First-principles data

## LaRu2Si2N [I4/mmm, #139], Mössbauer hyperfine parameters of 99Ru
DFT (r2SCAN) results
Ru IS vs. Ru metal: -0.20 mm/s
Ru Mössbauer quadrupole coupling constant e²qQ: 0.97 mm/s
EFG Vzz (Ru): 12.6 ×10²¹ V/m²
quadrupole asymmetry parameter for ruthenium: 0.00

## Sc4RuIr2Sn [R-3m, #166], Mössbauer hyperfine parameters of 99Ru
DFT (r2SCAN) results
Ru IS vs. Ru metal: -0.22 mm/s
Ru Mössbauer quadrupole coupling constant e²qQ: 0.20 mm/s
EFG Vzz (Ru): 2.61 ×10²¹ V/m²
quadrupole asymmetry parameter for ruthenium: 0.00

## BaRuSn4 [I4/mcm, #140], Mössbauer hyperfine parameters of 99Ru
DFT (r2SCAN) results
Ru IS vs. Ru metal: -0.63 mm/s
Ru Mössbauer quadrupole coupling constant e²qQ: 0.07 mm/s
EFG Vzz (Ru): 0.96 ×10²¹ V/m²
quadrupole asymmetry parameter for ruthenium: 0.00

## Sc2RuCu [Fm-3m, #225], Mössbauer hyperfine parameters of 99Ru
DFT (r2SCAN) results
Ru IS vs. Ru metal: 0.16 mm/s
Ru Mössbauer quadrupole coupling constant e²qQ: 0.00 mm/s

## Nd4MgRu [F-43m, #216], Mössbauer hyperfine parameters of 99Ru
DFT (r2SCAN) results
Ru IS vs. Ru metal: 0.19 mm/s
Ru Mössbauer quadrupole coupling constant e²qQ: 0.52 mm/s
EFG Vzz (Ru): 6.72 ×10²¹ V/m²
quadrupole asymmetry parameter for ruthenium: 0.00

## Na4In3RuO8 [R-3m, #166], Mössbauer hyperfine parameters of 99Ru
DFT (r2SCAN) results
Ru IS vs. Ru metal: -0.64 mm/s
Ru Mössbauer quadrupole coupling constant e²qQ: 1.37 mm/s
EFG Vzz (Ru): 17.7 ×10²¹ V/m²
quadrupole asymmetry parameter for ruthenium: 0.00

## Mn2RuIr6 [P-1], 99Ru Mössbauer spectrum
DFT (r2SCAN) results
Ru IS vs. Ru metal: -0.17 mm/s
Ru Mössbauer quadrupole coupling constant e²qQ: -0.28 mm/s
EFG Vzz (Ru): -3.58 ×10²¹ V/m²
quadrupole asymmetry parameter for ruthenium: 0.32

## Y3RuSi3 [Pnma, #62], Mössbauer hyperfine parameters of 99Ru
DFT (r2SCAN) results
Ru IS vs. Ru metal: -0.35 mm/s
Ru Mössbauer quadrupole coupling constant e²qQ: -0.13 mm/s
EFG Vzz (Ru): -1.72 ×10²¹ V/m²
quadrupole asymmetry parameter for ruthenium: 0.82

## VNi4Ru [Cmcm], 99Ru Mössbauer spectrum
DFT (r2SCAN) results
Ru IS vs. Ru metal: 0.03 mm/s
Ru Mössbauer quadrupole coupling constant e²qQ: 0.30 mm/s
EFG Vzz (Ru): 3.82 ×10²¹ V/m²
quadrupole asymmetry parameter for ruthenium: 0.19

## Pb3RuO7 [Cmmm, #65], Mössbauer hyperfine parameters of 99Ru
DFT (r2SCAN) results
Ru IS vs. Ru metal: -0.03 mm/s
Ru Mössbauer quadrupole coupling constant e²qQ: -0.46 mm/s
EFG Vzz (Ru): -5.98 ×10²¹ V/m²
quadrupole asymmetry parameter for ruthenium: 0.14

## VRu2Pd [P4/mmm, #123], Mössbauer hyperfine parameters of 99Ru
DFT (r2SCAN) results
Ru IS vs. Ru metal: -0.01 mm/s
Ru Mössbauer quadrupole coupling constant e²qQ: -0.08 mm/s
EFG Vzz (Ru): -1.00 ×10²¹ V/m²
quadrupole asymmetry parameter for ruthenium: 0.00

## Cr4RuPd [F-43m, #216], Mössbauer hyperfine parameters of 99Ru
DFT (r2SCAN) results
Ru IS vs. Ru metal: -0.13 mm/s
Ru Mössbauer quadrupole coupling constant e²qQ: 0.00 mm/s